First-principles data

formula  space group  functional  result
GaS  Pnnm  r2SCAN  unsigned quadrupole coupling constant (QCC) of S 19.1 MHz; highest ν_NQR(S) 9.61 MHz
CsCl-type SmTl  -  r2SCAN  mean Bader effective charge QB of Sm 1.27 e; mean Bader effective charge QB of Tl -1.27 e
MgVSiO5  Cc  r2SCAN+U  formation energy relative to the convex hull 56 meV atom⁻¹; crystallographic density Dx 3.68 g/cm³
YAgAu2  Pmmn  r2SCAN  interband ε2 at 3 eV 5.3; interband ε2 at 5 eV 7.2
SnP2O6F2  P-3  HSE06  calculated Eg 6.64 eV
Sc2Pt9In  P4/mmm  r2SCAN  real part of the dielectric constant at a wavelength of 633 nm 16; ε″(633 nm) 34
Sc4Ni13C4  Cmmm  r2SCAN  abs. cross section per particle volume (small sphere in water, 400–700 nm) 17 μm²/μm³; abs. cross section per particle volume (small sphere in water, 700–1350 nm) 5.4 μm²/μm³
SrPd2SiP  I4mm  r2SCAN  plasma frequency 4.44 eV; Fermi-surface rms average of vF 5.80 ×10⁵ m/s; product of resistivity and mean free path 14.7 ×10⁻¹⁶ Ω m²; smallest intraband plasma frequency 3.94 eV; ħω_p (max) 5.30 eV; product of bulk resistivity and mean free path (ρ0λ) along the optimal axis 10.9 ×10⁻¹⁶ Ω m²
CaYMg2Au4  P4/mmm  r2SCAN  unscreened Drude ħω_p 6.35 eV; lowest principal unscreened plasma frequency 6.29 eV; lowest-energy plasmon 11.62 eV; negative of the ratio of the real to the imaginary part of the permittivity at 633 nm 2.0; solar absorptance αs (opaque) 21 %; VLT (10 nm film) 49 %
Pd2Pt3Zn  Fddd  r2SCAN  shortest Pt–Pt distance 2.73 angstrom; dNN(Pd–Pt) 2.74 angstrom; dNN(Pd–Zn) 2.74 angstrom
Ta4NiSi  I422  r2SCAN  atomic volume 15.8 Å^3/atom
SrAl2S4  Fddd  r2SCAN  r2SCAN-calculated gap in the absence of spin-orbit effects 4.16 eV
K2CdCl3F  Immm  r2SCAN+rVV10 shifted to the HSE06 gap  n∞ 1.62; optical permittivity ε_opt 2.63; refractive index at a wavelength of 589 nm 1.64; birefringence in the long-wavelength limit 0.056; optical birefringence at 589 nm 0.061; Abbe number Vd 45
SrAg2  P6/mmm  r2SCAN  L* 85; CIELAB red-green coordinate a* -3; CIELAB b* (+ yellow, − blue) 3; CIELAB chroma 4
C24H36N10Ni  P-1  r2SCAN+rVV10 shifted to the HSE06 gap  refractive index n at 36° from [100] (λ = 589 nm) 1.69; refractive index at 589 nm at 41° to the c axis 1.77; index of refraction at 589 nm along a principal axis tilted 40° from b 1.86
Na3TlF7  Cm  r2SCAN  μ_0M_s 0.078 T; Fermi-level spin polarization -100 %